First-principles data

Q: What does HSE06 give for Ge on Al's site next to O on N's site in wurtzite AlN [P63mc] (charge +1, spin 1/2, about Cs symmetry) (remark: this charge is never the stable one)?
A: The total spin population on the Al atoms is 0.07 electrons, the total spin population on the Ge atoms is 0.44 electrons, the total spin population on the N atoms is 0.33 electrons and the total spin population on the O atoms is 0.17 electrons.